DFT results

formula	space group	method	result
beta-HfMo₂O₈	-	r2SCAN	density 5.83 g/cm³; energy above competing phases -6 meV/atom; cohesive energy 6.22 eV/atom
Nb4As3N	P63/mmc	r2SCAN	magnetic moment 0.00 μB/atom